## BaCa3Se4 (space group Cmmm)
DFT (r2SCAN) results
volume per atom: 28.8 Å³ per atom

## ScNiAl₂ (space group Cmcm, #63)
DFT-PBEsol results
volume per atom: 15.6 Å³ per atom

## Zn3CdSe4 (space group P-43m)
PET-OMAD-S+D3(BJ) (machine-learned potential) results
volume per atom: 23.0 Å³ per atom

## MgY₃S (space group Pm-3m, #221)
DFT (r2SCAN) results
volume per atom: 28.7 Å³ per atom